DFT results

TlBa2PbO6 (space group C2/m) was studied in r2SCAN+rVV10, where its density equals 8.30 g/cm³, its cohesive energy equals 4.47 eV/atom and its states at Fermi level equals 0.295 per eV per atom. CoNi$_{4}$Zn$_{2}$Si$_{8}$ (space group I4/m) was studied in DFT-r2SCAN, where its density equals 5.49 g/cm³, its energy above competing phases equals 29 meV/atom, its cohesive energy equals 4.59 eV/atom and its states at Fermi level equals 0.29 per eV per atom. BaCo(SO$_{4}$)$_{2}$ (space group C2/m) was studied in r2SCAN+U, where its density equals 3.85 g/cm³ and its energy above competing phases equals 19 meV/atom. Within r2SCAN+rVV10, Sc$_{2}$SnSbTe$_{2}$ (space group P$\bar{4}$m2) is found to have a density of 6.48 g/cm³, an energy above competing phases of 97 meV/atom, a cohesive energy of 4.24 eV/atom and a states at Fermi level of 0.37 per eV per atom.